DFT results

Q: What does LDA give for Pb2Sn2SeS3 (space group Fmm2) (remark: doubtful: the cell and its end members may not have kept one structure)?
A: The E_mix (ref. PbSnS2 and PbSnSe2, both Pmm2) is 4.175 meV per atom.

Task: estimate the rev-vdW-DF2 result for a sheet of CrOBr (space group Pmmn) (2 layers).
Answer: magnetization M 1.00 μB/atom

Task: estimate the MACE-MPA-0 (machine-learned potential) result for the (100) surface of LaIrSi3 (space group I4mm) (8.5 Å film).
Answer: E_surf 1.21 J m⁻²

Task: estimate the PET-OMat-S (machine-learned potential) result for antimony substituting for tin (Sb_{Sn}) in wurtzite SnC (1-in-18 replacement).
Answer: substitutional energy 0.82 eV

Q: What does r²SCAN+rVV10 give for TiCrI6 (space group R3)?
A: The calculated VBM–CBM gap is 0.00 eV.

Task: estimate the PW91 result for a (001)-oriented CdSe surface (space group Fm-3m) (14.3 Å thick) (remark: doubtful: it includes the strain energy of another functional's geometry).
Answer: E_surf 0.23 J m⁻²

Task: estimate the r²SCAN result for ordered AgBr0.5Cl0.5 (space group P-4m2).
Answer: atomic volume 28.6 Å³/atom

Task: estimate the HSE06@PBE result for GeSi2 (space group Imm2).
Answer: calculated VBM–CBM gap 1.12 eV

Q: What does WC give for Li2AgNbS4 (space group P-42m) (remark: doubtful)?
A: The hole effective mass mh* harmonically averaged over directions is 1.472 mₑ.

Q: What does PBEsol give for Cd4S2TeSe (space group Pm)?
A: The atomic volume is 27.8 Å³/atom.

Q: What does HSE06 give for a freestanding sheet of GeSb2Se2Te2 (space group R3m) (1-layer-thick film)?
A: The calculated VBM–CBM gap is 0.85 eV.

Q: What does PET-OMAD-S+D3(BJ) (machine-learned potential) give for ordered SnS1.25Se0.75 (space group Pm)?
A: The compression modulus is 42 GPa.

Q: What does LDA give for a (10-10)-oriented wurtzite CdO surface (15.5 Å thick)?
A: The CBM depth below vacuum is 5.78 eV.

Q: What does PBE give for a neutral gallium monovacancy (V_{Ga}) in CuAu-ordered In0.5Ga0.5P (space group P-4m2) (32-atom host supercell, chemical potentials taken from the elemental phases)?
A: The formation energy E_f is 4.32 eV.

Q: What does PBE give for a (010)-oriented film of NbMn (≈11-Å-thick layer, film plane {110} in the underlying cubic frame, outermost Mn exchanged for Fe)?
A: The magnetization M is 0.41 μB/atom.

Task: estimate the HSEsol result for a freestanding sheet of WSSe (space group R3m) (2-layer slab) (remark: doubtful).
Answer: ionization energy 4.65 eV